DFT results

WMoS4 (space group P-6m2), uniaxial strain ε = -1.2% along [11-20]
functional: PET-OMAD-S+D3(BJ) (machine-learned potential)
volume: 16.3 Å³/atom

Rb4PCl (space group P-6m2)
functional: PBEsol
volume: 34.9 Å³/atom

Ru3HgC (space group Pm-3m)
functional: rev-vdW-DF2
remark: doubtful
volume: 13.6 Å³/atom

InAlN2 (space group C2)
functional: PBEsol
volume: 12.3 Å³/atom

InGaAl3P5 (space group Imm2), -2.4% (010) biaxial strain
functional: GFN1-xTB (tight binding)
volume: 21.9 Å³/atom

CrAl5 (space group R-3c)
functional: PET-OMat-S (machine-learned potential)
volume: 14.9 Å³/atom

Si4Ge3C (space group P-43m)
functional: PBEsol
volume: 17.9 Å³/atom

Ga4ScAlN6 (space group Cm), -1.2% uniaxial strain along [001]
functional: r2SCAN
volume: 11.6 Å³/atom